Simulation summary

At the HSE06+D3 level, Sc15In16HfS48 (P1) shows a net magnetization of 0.0 μ_B/atom.
According to hybrid DFT (HSE06), ZnHg₂Te₃ (#9) has an E_form of -0.4 eV/atom.
According to hybrid DFT (HSE06), HgAc₂S₄ (#122) has a calculated Eg of 2.4 eV.
According to DFT (r2SCAN), TiY₄N₅ (#71) has a net magnetization of 0.0 μ_B/atom.
According to DFT (PBEsol), AlTi₄ (103) (#74) has a surface energy per unit area of 2.2 J m⁻².
At the the study of adsorption in the RPA (on RPBE's orbitals and structures) level, Pt₂Ca₂Sb (112) (#71) (sites: 2) shows a RPA energy of H at the top site relative to its most stable non-top site of 0.19 eV.
According to derived from HSE06, and from the study of self-trapping (r2SCAN, with the carrier's self-interaction removed), with any spin-orbit correction, β-SrCN2 (R-3m) has a calculated separation of the self-trapped hole level from the CBM (any SOC correction included in the gap) of 3.22 eV.
At the r2SCAN+rVV10 level, GaHg₁₂ (#204) shows an E_form of 0.0 eV/atom.